DFT results

| crystal | symmetry | method | static dielectric constant |
|---|---|---|---|
| Mg2GaO2(BO3) | Pbam, no. 55 | r2SCAN | 9.1 |
| Zn2Sn3O8 | P63mc | r2SCAN | 10.8 |
| chromium oxide CrO3 | Ama2, no. 40 | r²SCAN and r²SCAN+rVV10 | 6.4 |
| Ba2ZnRhO6 | Fm-3m | r²SCAN and HSE06 | 32.3 |
| Ca2AsPO7 | Cm, no. 8 | r2SCAN | 7.8 |
| MgSn(AsO4)2 | C2/m, no. 12 | r2SCAN | 8.5 |
| BaH2TeO2F4 | Pmn2_1, no. 31 | r2SCAN | 10.4 |
| BaMn3(PO4)3 | Imma | r²SCAN+U and HSE06 | 9.1 |
| Ca2Cu(PO4)2 | P-1, no. 2 | r²SCAN and HSE06 | 6.7 |
| lanthanum rhenium oxide La3Re2O10 | C2/m, no. 12 | r²SCAN and HSE06 | 24.4 |
| BaSbF7 | P-1, no. 2 | r2SCAN | 7.7 |
| SrGe4O9 | P321 | r2SCAN | 12.5 |
| Al11O15N | P1, no. 1 | r2SCAN | 8.8 |
| sodium lead oxide Na6PbO5 | I4mm, no. 107 | r2SCAN | 8.2 |
| yttrium copper tungsten oxide YCuW2O8 | P-1, no. 2 | r2SCAN | 17.2 |
| C3H3CsN2O3S | P2_1/c, no. 14 | r²SCAN and r²SCAN+rVV10 | 4.5 |